DFT results

tetragonal LaAu₄ (space group I4/mmm, no. 139) was studied in r2SCAN+SOC, where its near-Fermi-level density of states (DOS, window half-width ≈ 0.2 eV) equals 0.355 states/eV per atom. orthorhombic InTeS (space group Cmcm, no. 63) was studied in r2SCAN meta-GGA, where its near-Fermi-level density of states (DOS, window half-width ≈ 0.2 eV) equals 0.135 states/eV per atom. The (010) face of monoclinic Y₆BiSe₅ (space group C2/m, no. 12) (thickness t = 6.1 Å) was studied in r2SCAN+SOC, where its near-Fermi-level density of states (DOS, window half-width ≈ 0.2 eV) equals 0.643 states/eV per atom. Within DFT (PBEsol), the (110) surface of MnCoCdSi (space group P4mm) (5.8 Å film) is found to have a near-Fermi-level density of states (DOS, window half-width ≈ 0.2 eV) of 0.778 states/eV per atom, a spin polarisation in the vicinity of the Fermi level of -20.84 % and a maximum local spin moment of 3.105 μB. The (112̄0) face of rhombohedral BaSrZnAl (space group R3m, no. 160) (thickness t = 8.9 Å) was studied in vdW-DF3-opt2, where its near-Fermi-level density of states (DOS, window half-width ≈ 0.2 eV) equals 1.228 states/eV per atom. A (10-10) film of Mg5Bi (about 8 Å thick ({11-20} on the underlying hexagonal axes)) was studied in r2SCAN meta-GGA, where its near-Fermi-level density of states (DOS, window half-width ≈ 0.2 eV) equals 0.405 states/eV per atom. Within DFT (PBEsol), the (100) surface of TiVAs (space group P4/nmm) (8.9 Å film) is found to have a near-Fermi-level density of states (DOS, window half-width ≈ 0.2 eV) of 0.878 states/eV per atom. Within DFT (PBEsol), the (010) face of monoclinic La₂FeCoCGe₂ (space group Cm, no. 8) (thickness t = 10.1 Å) is found to have a near-Fermi-level density of states (DOS, window half-width ≈ 0.2 eV) of 0.784 states/eV per atom. Zr2InN (space group Cmcm) was studied in HSEsol, where its near-Fermi-level density of states (DOS, window half-width ≈ 0.2 eV) equals 0.441 states/eV per atom. A (110) slab of CuAl₅ (film thickness ~9 Å, {111}-oriented with respect to the parent cubic axes, In in place of the outermost Al) was studied in DFT-LDA (remark: doubtful), where its near-Fermi-level density of states (DOS, window half-width ≈ 0.2 eV) equals 0.350 states/eV per atom. The (110) face of ε-dititanium nitride (space group P4₂/mnm, no. 136) (thickness t = 10.4 Å) was studied in DFT (PBEsol), where its near-Fermi-level density of states (DOS, window half-width ≈ 0.2 eV) equals 0.814 states/eV per atom. orthorhombic MnIr₅ (space group Cmmm, no. 65) was studied in HSE06 hybrid DFT, where its near-Fermi-level density of states (DOS, window half-width ≈ 0.2 eV) equals 0.565 states/eV per atom, its spin polarisation in the vicinity of the Fermi level equals 31.36 % and its maximum local spin moment equals 3.861 μB. Within HSE06 hybrid DFT, the (110) face of cubic ScPtAgZn (space group F4̄3m, no. 216) (thickness t = 6.8 Å) is found to have a near-Fermi-level density of states (DOS, window half-width ≈ 0.2 eV) of 0.490 states/eV per atom. A (112̄0) slab of BaLaAu₄ (roughly 7 angstroms thick, using the ordered phase's crystallographic axes) was studied in mTASK (remark: doubtful), where its near-Fermi-level density of states (DOS, window half-width ≈ 0.2 eV) equals 0.484 states/eV per atom. Within DFT (PBEsol), orthorhombic Ta₄Pd (space group Fmmm, no. 69) is found to have a near-Fermi-level density of states (DOS, window half-width ≈ 0.2 eV) of 1.034 states/eV per atom, an isotropic shear modulus μ (Hill approximation) of 54.52 GPa, a VRH Young's modulus of 150.6 GPa, a ν (Hill average) of 0.381, an isotropic aggregate VP of 4.176 km/s and a transverse sound velocity vt of the polycrystalline aggregate of 1.832 km/s. The (110) face of tetragonal Ti₅Co₃Al₂ (space group P4/mmm, no. 123) (thickness t = 6.1 Å) was studied in DFT (PBEsol), where its near-Fermi-level density of states (DOS, window half-width ≈ 0.2 eV) equals 0.954 states/eV per atom and its maximum local spin moment equals 0.000 μB. Within DFT (PBEsol), the (100) surface of FePt2Ni8 (space group C2/m) (6.2 Å film) is found to have a near-Fermi-level density of states (DOS, window half-width ≈ 0.2 eV) of 1.101 states/eV per atom, a spin polarisation in the vicinity of the Fermi level of -65.81 % and a maximum local spin moment of 2.809 μB. The (001) face of tetragonal TiZnBi (space group I4/mmm, no. 139) (thickness t = 13.7 Å) was studied in HSE06 hybrid DFT, where its near-Fermi-level density of states (DOS, window half-width ≈ 0.2 eV) equals 0.444 states/eV per atom. TiCoNiGa (space group F-43m) was studied in HSE06 hybrid DFT, where its near-Fermi-level density of states (DOS, window half-width ≈ 0.2 eV) equals 0.138 states/eV per atom, its spin polarisation in the vicinity of the Fermi level equals 100 % and its maximum local spin moment equals 1.645 μB. The (001) face of orthorhombic Pt₆Cu₅As (space group Immm, no. 71) (thickness t = 11.8 Å) was studied in HSE06 hybrid DFT, where its near-Fermi-level density of states (DOS, window half-width ≈ 0.2 eV) equals 0.342 states/eV per atom. The (101̄0) face of hexagonal Sc₃NiAl₃Si₂ (space group P6̄2m, no. 189) (thickness t = 17.0 Å) was studied in DFT (PBEsol), where its near-Fermi-level density of states (DOS, window half-width ≈ 0.2 eV) equals 0.412 states/eV per atom. Within rVV10, a 2D sheet of trigonal Li₂RuBr₆ (space group P3̄1m, no. 162) (1L) is found to have a near-Fermi-level density of states (DOS, window half-width ≈ 0.2 eV) of 0.708 states/eV per atom, a spin polarisation in the vicinity of the Fermi level of -100 % and a maximum local spin moment of 1.372 μB. Within DFT (PBEsol), the (100) face of tetragonal Ni₂AuIn₂ (space group P4/mbm, no. 127) (thickness t = 13.7 Å) is found to have a near-Fermi-level density of states (DOS, window half-width ≈ 0.2 eV) of 0.551 states/eV per atom. A (112̄0) slab of YCuP (~8 Å thick, indexed on the ordered crystal's axes, outermost Cu replaced by Ag) was studied in HSE06 hybrid DFT, where its near-Fermi-level density of states (DOS, window half-width ≈ 0.2 eV) equals 0.356 states/eV per atom. The (010) surface of Pd5Au2Zn2 (space group C2/m) (7.9 Å film) was studied in r2SCAN+SOC (remark: doubtful), where its near-Fermi-level density of states (DOS, window half-width ≈ 0.2 eV) equals 0.371 states/eV per atom. The (110) face of cubic MgLaYAl (space group F4̄3m, no. 216) (thickness t = 7.9 Å) was studied in r2SCAN meta-GGA, where its near-Fermi-level density of states (DOS, window half-width ≈ 0.2 eV) equals 0.782 states/eV per atom. monoclinic Co₃PtNi₂ (space group C2/m, no. 12) was studied in r2SCAN+rVV10, where its near-Fermi-level density of states (DOS, window half-width ≈ 0.2 eV) equals 0.965 states/eV per atom, its spin polarisation in the vicinity of the Fermi level equals -69.15 % and its maximum local spin moment equals 2.040 μB. A (0001) slab of dihafnium selenide (thickness ~12 Å, Ti replacing the outermost Hf atoms) was studied in r2SCAN meta-GGA, where its near-Fermi-level density of states (DOS, window half-width ≈ 0.2 eV) equals 0.510 states/eV per atom, its spin polarisation in the vicinity of the Fermi level equals 41.86 % and its maximum local spin moment equals 0.734 μB. The (11-20) surface of SrCoNi2 (space group R-3m) (4.0 Å film) was studied in mBEEF, where its near-Fermi-level density of states (DOS, window half-width ≈ 0.2 eV) equals 0.468 states/eV per atom, its spin polarisation in the vicinity of the Fermi level equals -33.98 % and its maximum local spin moment equals 1.992 μB. The (001) face of tetragonal Nb₂Mo (space group I4/mmm, no. 139) (thickness t = 14.6 Å) was studied in DFT-LDA, where its near-Fermi-level density of states (DOS, window half-width ≈ 0.2 eV) equals 1.043 states/eV per atom. Zr2PtGe (space group P21/m) was studied in r2SCAN meta-GGA, where its near-Fermi-level density of states (DOS, window half-width ≈ 0.2 eV) equals 0.687 states/eV per atom. The (010) face of monoclinic Ru₃CoNi₂ (space group Cm, no. 8) (thickness t = 6.5 Å) was studied in BEEF-vdW, where its near-Fermi-level density of states (DOS, window half-width ≈ 0.2 eV) equals 1.469 states/eV per atom, its spin polarisation in the vicinity of the Fermi level equals -8.67 % and its maximum local spin moment equals 1.676 μB.